{"formula": "Y2ScAlGa4N8", "sg": "C2/m, #12", "xc": "r2SCAN", "remark": "doubtful: it includes the strain energy of another functional's geometry", "energy of mixing from YScGa2N4 and YAlGa2N4 in the R-3m structure [meV/atom]": -2.170}